First-principles data

* NbVMo3 [C2/c]: r2SCAN+rVV10 density of states within about 0.4 eV of the Fermi level 0.595 states/eV per atom
* SrMgPtGa<sub>2</sub> [C2], Ca replacing Sr (Ca<sub>Sr</sub>), 1 in 5: BEEF-vdW density of states within about 0.4 eV of the Fermi level 0.517 states/eV per atom
* BaPd<sub>5</sub>Au<sub>7</sub> [Imm2], Pt replacing Pd (Pt<sub>Pd</sub>) (next to 7 Au and 3 Pd), 20% Pt: r2SCAN+SOC density of states within about 0.4 eV of the Fermi level 0.488 states/eV per atom
* In<sub>2</sub>Al<sub>2</sub>N<sub>3</sub>P [Pm], As replacing N (As<sub>N</sub>) (site 1 of 3), 1 in 12: HSE06 hybrid DFT density of states within about 0.4 eV of the Fermi level 0.019 states/eV per atom